Computed values

[r2SCAN] orthorhombic PtNiW [Ama2]: modulus of rigidity (G) = 115 GPa, Young's modulus of elasticity = 305 GPa
[r2SCAN] millerite (NiS) [R3m]: modulus of rigidity (G) = 65 GPa, Young's modulus of elasticity = 150 GPa
[r2SCAN] hexagonal IrRbO3 [P6_3/mmc]: modulus of rigidity (G) = 28 GPa, Young's modulus of elasticity = 73 GPa
[r2SCAN] triclinic Ta4Mg5O15 [P1]: modulus of rigidity (G) = 95 GPa, Young's modulus of elasticity = 242 GPa
[r2SCAN+rVV10] monoclinic CaO2 (calcium peroxide) [C2/c]: modulus of rigidity (G) = 48 GPa, Young's modulus of elasticity = 124 GPa
[r2SCAN] trigonal ZnCdMgBi2Br12 [P312]: modulus of rigidity (G) = 6 GPa, Young's modulus of elasticity = 14 GPa
[r2SCAN] orthorhombic Pd2Ac [Cmcm]: modulus of rigidity (G) = 26 GPa, Young's modulus of elasticity = 71 GPa
[r2SCAN+rVV10] cubic InZn4Na3F12 [Im-3]: modulus of rigidity (G) = 33 GPa, Young's modulus of elasticity = 87 GPa
[r2SCAN+rVV10] monoclinic BeRb2SiTe2Se2 [Cc]: modulus of rigidity (G) = 11 GPa, Young's modulus of elasticity = 29 GPa
[r2SCAN] L12 SnPt3: modulus of rigidity (G) = 64 GPa, Young's modulus of elasticity = 176 GPa
[r2SCAN+rVV10] orthorhombic palladium diselenide [Pbca]: modulus of rigidity (G) = 22 GPa, Young's modulus of elasticity = 58 GPa
[r2SCAN] hexagonal AlMo2C [P-6m2]: modulus of rigidity (G) = 110 GPa, Young's modulus of elasticity = 282 GPa